compound  symmetry  system  functional  remark  substitution energy [eV]
trigonal ZnHg5Te6  P3m1, #156  point defect Ag_Hg (site 3 of 5), substituted fraction x = 1/15  hybrid DFT (HSE06)  doubtful: it includes the strain energy of another functional's geometry  0.56
zinc-blende MgSe  -  point defect Sb_Mg, substituted fraction x = 1/27  DFT (LDA)  doubtful: it includes the strain energy of another functional's geometry  4.27